Calculated properties

Crystal & Symmetry & Case & Functional & Remark & Result \\
\hline
monoclinic Zn2MgO3 & Cc, monoclinic & (101) surface, Zn2MgO3-terminated, with Zn2MgO3 beneath, from the bulk band edges & r2SCAN & - & ionization potential 6.0 eV \\
LaTaO4 & Cmc21 & F on O's site, site 4a at 0 0.34 0.78 & r²SCAN with HSE06 band edges & further charges may be stable; The perfect crystal gains by a distortion that a defect or a carrier set off in another calculation, so it is probably unstable at 0 K, and these numbers are for the undistorted form & unpaired electrons (charge +1) 0.00; unpaired electrons (charge 0) 1 \\
orthorhombic MoO3 & Pna21, orthorhombic & oxygen vacancy defect, 4a position (0.2, 0.29, 0.46), optimal growth conditions for forming this defect & r²SCAN with HSE06 band edges & further charges may be stable & formation energy with Fermi level at valence band top (charge +2) -3.92 eV \\
monoclinic ZrO2 & P21/c & Al on Zr's site next to Sc on Zr's site & r2SCAN & the host may rearrange around Al_Zr–Sc_Zr(0) & metastable transition level above valence band (0/-1) 0.54 eV \\
2H-WSe2 & P63/mmc & V on W's site, in the growth that favours it most & r²SCAN+rVV10 with HSE06 band edges & - & formation energy with Fermi level in mid gap -0.13 eV \\
tetragonal AuCsI3 perovskite & I4/mmm, tetragonal & (101) surface, terminated by half a plane of Cs, with 2 I beneath, from the bulk band edges & HSE06 & - & ionization potential 6.0 eV \\
TbFe3(BO3)4 & R32 & (10-11) surface, ending in O over O and B, from the bulk band edges & r²SCAN+U & 4f levels left out & ionization potential 7.3 eV \\
ullmannite NiSbS & - & (210) surface, terminated by 2 Sb, with Ni beneath & r2SCAN & - & tensile surface stress averaged over directions 0.7 N/m \\
triclinic AuSeO3 & P-1, triclinic & (100) surface, O-terminated, with Se and O beneath & r²SCAN+rVV10 & - & empty surface states below conduction bottom 0.13 eV; tensile surface stress averaged over directions 0.8 N/m \\
cubic CsGeBr3 & Pm-3m, cubic & (310) surface, terminated by half a plane of CsGeBr, with 2 Br beneath, from the bulk band edges & r²SCAN+rVV10 & - & ionization potential 4.1 eV \\
monoclinic HfI4 & C2/c, monoclinic & niobium incorporated on the hafnium sublattice, growth conditions most conducive to defect formation & r²SCAN+rVV10 with HSE06 band edges & further charges may be stable & formation energy with Fermi level in mid gap 1.62 eV \\
orthorhombic ZrS3 & Cmcm, orthorhombic & (130) surface, S-terminated, with S and ZrS beneath, from the bulk band edges & r²SCAN+rVV10 & - & electron affinity 4.7 eV \\